Simulation summary

SiGe (space group Pm), -1% uniaxial strain along [001]; GFN1-xTB (tight binding); strain energy: 0.767 meV per atom; axial stress under uniaxial loading (tensile positive): -1.058 GPa
monoclinic Al3Cu4PtRu4 (space group Cm, #8), under biaxial strain of +2% in the (001) plane; MACE-MPA-0 (machine-learned potential); strain energy: 5.691 meV per atom; mean in-plane stress σ_∥ (positive = tensile): 2.455 GPa
rock-salt PbSe (space group Fm-3m, #225), under biaxial strain of +2% in the (111) plane; GGA-PBEsol; strain energy: 5.162 meV per atom; mean in-plane stress σ_∥ (positive = tensile): 1.355 GPa
orthorhombic BC2N (space group P222_1, #17), under biaxial strain of -0.8% in the (010) plane; rev-vdW-DF2 (remark: doubtful: it includes the strain energy of another functional's geometry); strain energy: 5.207 meV per atom